DFT results

hydroxylated rutile SnO2(110), with 4.7 terminal OH and 4.7 bridging OH per nm², reaction O-H* + O-Sn(tBu)(NMe2)2* → (O)2Sn(tBu)(NMe2)* + HNMe2 (later ligand exchange; following O-H* + Sn(tBu)(NMe2)3 → O-Sn(tBu)(NMe2)2* + HNMe2; the grafted Sn is bonded to one O of the surface), 1.29 nm² cell; r2SCAN+rVV10 (remark: sensitive to the slab's thickness); Sn-O internuclear distance across the new bond in the optimized product structure: 2.06 Å